Calculated properties

rhombohedral tetraaluminium tricarbide, V_{C}⁰ center (6-fold site), 49-atom host supercell, C-rich regime by optB88-vdW (remark: doubtful: it includes the strain energy of another functional's geometry) -> formation energy E_f 3.29 eV
Ni₃P₂Cl₂ (010) (C2/m, No. 12), slab thickness = 7.9 Å by optB88-vdW (remark: doubtful: it includes the strain energy of another functional's geometry) -> specific surface energy 0.72 J/m²
TaAsO₅ (C2/c, No. 15) by MACE-MPA-0 (machine-learned potential) (remark: doubtful: it relaxed to a cell whose proportions differ from the given one's by over 8%) -> Θ_D (elastic) 344.0 K
Be₃ZnO₄ (Amm2, No. 38) by DFT (PBE) -> heat of formation -2.31 eV per atom
Ti₂CN (Pmmn, No. 59), Pb_{Ti} center (next to 2 C and 4 N), 12.5% Pb doping by AM05 -> density of states N(E) averaged over approximately E_F ± 0.4 eV 0.361 states/eV per atom
HfZr₂S₆ (P3̄m1, No. 164), Ti_{Hf} center, site fraction 1/4 by r2SCAN+D3(BJ) -> substitutional energy 1.21 eV
ordered Hf₀.₅Zr₁.₅NbZn₃ (Cmm2, No. 35) by PBE+SOC -> density of states N(E) averaged over approximately E_F ± 0.4 eV 0.711 states/eV per atom
AuAg₃ (P6̄m2, No. 187), Pt_{Au} center, 25% Pt doping by DFT (PBEsol) -> lattice constant a 2.855 Å, cell length c 9.385 Å, average distance from the dopant site to its 12 nearest neighbors 2.860 Å, volumetric strain based on volume per atom -0.842 %
ordered Ta₀.₅Nb₀.₅C (010) (R3̄m, No. 166), slab thickness = 9.4 Å by DFT (PBE) -> density of states N(E) averaged over approximately E_F ± 0.2 eV 0.373 states/eV per atom
InGaAlAs₃ (112̄0) (P3m1, No. 156), slab thickness = 10.4 Å by DFT-LDA -> conduction band minimum below the vacuum level 4.40 eV
InCu₃O₂ (0001) (R3̄m, No. 166), slab thickness = 6.5 Å by PBE+D3(BJ) -> conduction band minimum below the vacuum level 3.80 eV
In₂SbBi, (11-20) film, around 7 Å thick, {110} surface in the parent cubic setting, substitutional P on the outermost Bi sites by DFT-LDA -> conduction band minimum below the vacuum level 4.67 eV